{"compound": "PbSnCuSe₃", "space_group": "P2₁/m", "system": "lattice parameters set to BaSnCuSe₃ values", "method": "r2SCAN meta-GGA", "density of states within about 0.4 eV of the Fermi level [states/eV per atom]": 0.417}
{"compound": "La₂Ni₄GeSb₃", "space_group": "P4̄m2", "method": "SevenNet-0 (machine-learned potential)", "formation energy [eV per atom]": -0.74}